A C atom (bonded to O and 2 C, and to O of the surface) of intact adsorbed acetylacetone (enol) on pristine (001) facet of m-HfO2 (coverage 0.95 per nm²) was studied in r2SCAN ΔSCF on r2SCAN+rVV10 geometries (remark: its lab check passed, but had no case like this; the surface is metastable, as it has a lower form; at best metastable, as a reacted form is lower; a bond of the surface opens), where its BE(C 1s) relative to E_vac of the surface prior to adsorption (single-line experimental calibration) equals 293.58 eV.